1. a free-standing (100) film of 6 cation layers cut from polar orthorhombic (Pca21) HfO2, polar axis c, 1×2 cell, bare, doped with 2 Dy for Hf and 1 O vacancy per 51 Å² cell, dopants in the middle layers: r2SCAN+rVV10 (remark: not checked against measurements; the doped film is only metastable; includes a rearrangement of a face) energy of solution per Dy ion, bixbyite Dy2O3 taken up, monoclinic HfO2 given off 0.716 eV per Dy, absolute change on doping in the vacuum-level difference between the two faces 0.42 eV
2. m-Hf0.5Zr0.5O2 (-111) slab in vacuum (P21/c, 6 cation layers), planes alternating Hf and Zr, unpassivated, 2 Dy substituting Hf plus 1 O vacancy per 44 Å² surface cell, dopants mid-film: r2SCAN on r2SCAN+rVV10 geometries (remark: not checked against measurements) energy of solution per Dy ion, bixbyite Dy2O3 taken up, monoclinic HfO2 given off 0.709 eV per Dy, absolute change on doping in the vacuum-level difference between the two faces 0.16 eV